hexagonal ordered GaTe0.5Se0.5 (#187) | r2SCAN+rVV10 | density ρ 5.25 g/cm³ | decomposition energy (negative if stable) 32 meV atom⁻¹ | crystal binding energy relative to isolated atoms 3.33 eV per atom
cubic Lu3Al5O12 (#230) | r²SCAN | E_form -3.6 eV per atom
rhombohedral La2RhSi (#160) | r2SCAN+rVV10 | E_form -0.8 eV per atom
monoclinic Ni2Bi3 (#12) | r²SCAN | B0 57 GPa
monoclinic Tl2MoO4 (#5) | r²SCAN | modulus of rigidity 10 GPa | Young's modulus 27 GPa
triclinic Tc4Fe3Ga2 (#2), no spin | r²SCAN | E_form 0.2 eV per atom
cubic Pa2Ir6B (#225) | GGA-PBEsol | density ρ 19.33 g/cm³ | decomposition energy (negative if stable) -15 meV atom⁻¹ | DOS at EF 0.48 per eV per atom
orthorhombic Cu2CdSiS4 (#31), N interstitial (N_i) | r2SCAN, against HSE06's band edges | acceptor level above the VBM 1.71 eV | energy separation between the deepest defect level and the nearest band edge 0.62 eV
monoclinic Zn8SbP7Se8S16 (#8) | r2SCAN+D4 | volume per atom 21 Å³/atom
pyrochlore Sc2Si2O7, N interstitial (N_i) | r2SCAN, against HSE06's band edges | donor CTL below the CB minimum 3.85 eV | acceptor level above the VBM 2.59 eV | energy separation between the deepest defect level and the nearest band edge 2.59 eV
monoclinic ordered Bi2Te2.5Se0.5 (#12) | r2SCAN+rVV10 | B0 31 GPa
Bi8MgGe7Se20 (Cm), no spin | r2SCAN+rVV10 | volume per atom 26 Å³/atom
CaScBi (I4/mmm), (001) surface | r2SCAN+rVV10 | specific surface energy 0.6 J m-2
tetragonal Sc3Sb2 (#129) | r2SCAN+rVV10 | modulus of rigidity 43 GPa | Young's modulus 107 GPa
Fe7Tc(AsO4)8 (Pm) | r2SCAN+U | density ρ 4.43 g/cm³ | decomposition energy (negative if stable) 43 meV atom⁻¹
orthorhombic Y2CrSbO7 (#74) | r2SCAN+U | modulus of rigidity 112 GPa | Young's modulus 281 GPa